Calculated properties

monoclinic BaSiP₂O₈ (space group No. 12); PBEsol; K0: 85 GPa